Simulation summary

tetragonal BaLa5Se8 (I-4, #82); hybrid DFT (HSE06); E_form: -2.26 eV per atom
rhombohedral Sc4InGaC2 (R-3m, #166); DFT (PBEsol); softest optical mode frequency at q = 0 (negative if unstable): 58.51 1/cm
monoclinic AuP3O8 (C2/m, #12); DFT (PBEsol) (remark: without LO-TO splitting); highest-frequency Γ mode without LO–TO splitting: 1277 1/cm
tetragonal Lu4FeMg3 (P4/mmm, #123); PET-OMat-S (machine-learned potential); softest optical mode frequency at q = 0 (negative if unstable): 39.04 1/cm
Pd5PbAs (P4/mmm), -0.8% biaxial strain in the (001) plane; DFT-LDA; calculated energy band gap: 0.00 eV
cubic SrHfPb2O6 (F-43m, #216), using the CaHfPb2O6 cell parameters; HSE06+BSE; median photon energy of the optical transitions: 6.720 eV
hexagonal Nb5AlC2 (P-6m2, #187), using the Zr5AlC2 cell parameters; DFT (PBEsol); DOS within ~0.2 eV of E_F: 0.857 states/eV per atom
CS2 (P42/mnm), +2.25% biaxial strain in the (001) plane, other dimensions held; rVV10; energy difference ΔE with respect to the unstrained lattice: 0.900 meV/atom; mean in-plane stress σ_∥ (positive = tensile): 0.303 GPa